According to r²SCAN, an Al-for-Ga substitution (Al_Ga) (site 3 of 4) in As5 Ga4 In4 P3 [P3m1] (substitution level 1/12) has an energy of substitution of -0.4 eV. At the HSE level, the (11-20) surface of 1T-palladium diselenide [P-3m1] (d_slab = 3.8 Å) (remark: doubtful: it includes the strain energy of another functional's geometry) shows a surface energy σ of 0.3 J/m^2. At the HSE12 level, a neutral O vacancy defect (Vac_O) in Co1 La1 O6 Po1 [P312] (27-atom simulation cell) shows a calculated widest band gap in the vicinity of the Fermi level of 2.430 eV and a calculated HOMO-LUMO gap of 2.430 eV. At the MACE-MPA-0+D3(BJ) (machine-learned potential) level, a Cu-for-Se substitution (Cu_Se) (site 1 of 3) in hafnium triselenide [P21/m] (substitution level 1/24) shows an energy of substitution of 1.3 eV. According to GGA-PBEsol, a neutral La vacancy defect (Vac_La) (site 1 of 2) in Al1 La1 Zn1 [Imm2] (24-atom cell, chemical potentials of the pure elements) has an E_f of 2.7 eV. At the DFT-LDA level, Ir3 Nb1 [Pm-3m] shows a DOS within ~0.4 eV of EF of 0.456 states/eV per atom. According to LAK, potassium trifluoroargentate(II) [I4/mcm] has a DOS within ~0.4 eV of EF of 0.280 states/eV per atom. According to r²SCAN, the (110) surface of In4 Sc5 Zr1 [P4/mmm] (d_slab = 9.3 Å) has a surface energy σ of 1.1 J/m^2. At the HSE level, the (10-10) surface of Au4 La1 Mg1 Zn2 [R-3m] (d_slab = 6.4 Å) shows a calculated bandgap energy of 0.0 eV. According to HSE, a Mn-for-Co substitution (Mn_Co) in Co1 Rb2 Se2 [Ibam] (substitution level 1/6) (remark: not the ground state) has a unit-cell parameter a of 7.260 Å, a b-axis lattice constant of 13.75 Å, a c-axis lattice parameter of 6.597 Å, a mean dopant-site bond length (CN = 4) of 2.574 Å and a change in average atomic volume of 0.616 %. According to DSH, Ag1 C1 N1 O1 [P21/m] has a calculated widest band gap in the vicinity of the Fermi level of 5.859 eV and a calculated HOMO-LUMO gap of 5.859 eV. At the GGA-PBEsol level, Ag4 Ge1 S6 Si1 [Cm] shows a harmonic mean of the directional hole effective masses of 0.778 m_0, a median optical transition energy of 4.608 eV and an E_mix (ref. Ag2GeS3 and Ag2SiS3, both Cmc21) of 0.034 meV/atom. According to HSE12s, a Rh-for-Co substitution (Rh_Co) in Co1 Ni1 Sb2 Zr2 [Fdd2] (substitution level 1/4) has a DOS within ~0.4 eV of EF of 0.341 states/eV per atom. According to r²SCAN, Sn2Te5 [C2/m] has a harmonic mean of the directional hole effective masses of 0.126 m_0. At the r2SCAN+D3(BJ) level, a neutral Hg vacancy defect (Vac_Hg) in Al2 Hg1 Po4 [I-4] (35-atom cell, chemical potentials of the pure elements) (remark: doubtful: it includes the strain energy of another functional's geometry) shows an E_f of 1.3 eV. Measurements on InPO4 (Cmcm) find a band gap of 4.5 eV (orthorhombic). According to DFT-LDA, CrVO4-type indium phosphate has a calculated widest band gap in the vicinity of the Fermi level of 2.502 eV and a calculated HOMO-LUMO gap of 2.502 eV. At the HSE level, a (001) film of MgRhZn (about 14 Å thick (on the ordered crystal's own axes), with Ag for the outermost Mg) shows a DOS within ~0.2 eV of EF of 0.227 states/eV per atom. At the OFR2 level, Pb4 Se1 Sn1 Te4 [I4mm] shows a calculated widest band gap in the vicinity of the Fermi level of 0.441 eV and a calculated HOMO-LUMO gap of 0.441 eV. At the HSE level, Li substituting for Na (site 2 of 2) in Na2CdSnS4 [I-4] (1 in 8) shows an energy of substitution of 0.1 eV. According to GGA-PBEsol, a neutral La antisite on the Ti site (La_Ti) (site 2 of 3) in La4 Li1 O12 Ti3 [P-1] (40-atom simulation cell) has a DOS within ~0.4 eV of EF of 0.175 states/eV per atom and a maximum local spin moment of 0.000 μB. According to HSE, the (11-20) surface of GaAl4N2As3 [R3m] (7.3 Å film) (remark: doubtful: it includes the strain energy of another functional's geometry) has a surface energy σ of 0.0 J/m^2. At the PET-OMat-S (machine-learned potential) level, Co4 Fe1 Ni4 [I4/mmm] shows a K0 of 182 GPa. According to GGA-PBEsol, La3 N6 Ti2 [I4/mmm] has an average volume per atom of 14 Å³ per atom. At the optB86b-vdW level, the (110) surface of Mn2 Si1 Ta1 [Fm-3m] (d_slab = 8.2 Å) shows a WF of 4.7 eV.